* low-density amorphous InGaZnO4 (5.53 g/cm³), O atom (bonded to 1 In, 1 Ga and 2 Zn; 2.82 Å from the defect) at interstitial H (charge -1; as a hydroxyl; nearest metals Ga at 2.4 Å, Ga at 2.5 Å, Zn at 2.5 Å, Zn at 2.7 Å and In at 2.9 Å): DFT (r2SCAN) (remark: such values missed their lab check; a learned potential made the glass; metals trap two of the electrons, and in HSE06 such forms are almost never as stable as charge +1; includes a lasting rearrangement of the glass) ¹⁷O quadrupole coupling C_Q (eQV_zz/h) -1.52 MHz, asymmetry parameter of the nuclear quadrupole interaction 0.88